Calculated properties

r2SCAN molecular dynamics predicts that one impact of a neutral 50 eV Ar atom on F- and NH-containing amorphous Si3N4 after atomic rearrangement (incident at 30° from the normal, on a line that passes 0.63 Å from N 1.0 Å below the top and 1.27 Å from H 0.8 Å below the top, slab at 0 K, at the moment of the greatest force on the projectile) (remark: the slab is thin for this impact; one trajectory, not a mean; a learned potential made the glass) has a projectile depth d below the host's uppermost atom (d < 0 above it) of -0.28 Å.